{"compound": "Y3Sb5O12", "space_group": "I-43m", "method": "r2SCAN+rVV10", "total magnetic moment per atom [μ_B/atom]": 0.00}
{"compound": "gallium sulfide (Ga2S3)", "space_group": "Imm2", "method": "r2SCAN+rVV10", "total magnetic moment per atom [μ_B/atom]": 0.00}